Calculated properties

gaseous S3 (name: trisulfur) was studied in binary-encounter-Bethe (BEB) theory on G0W0 levels//ωB97X-D3(BJ) (remark: not checked against measurements), where its k<sub>iz</sub> (Maxwellian, T<sub>e</sub> = 2 eV) equals 4.9e-16 m³/s, its k<sub>iz</sub> (Maxwellian, T<sub>e</sub> = 3 eV) equals 3.6e-15 m³/s, its k<sub>iz</sub> (Maxwellian, T<sub>e</sub> = 5 eV) equals 2.1e-14 m³/s and its k<sub>iz</sub> (Maxwellian, T<sub>e</sub> = 10 eV) equals 9.4e-14 m³/s.